At the DFT (r2SCAN) level, a neutral Nb monovacancy (next to 7 Nb and 1 Ta) in monoclinic Ta3Nb8 in C2/m, #12 (Ta-rich environment, 33 atoms per supercell) shows a formation energy of 2.97 eV.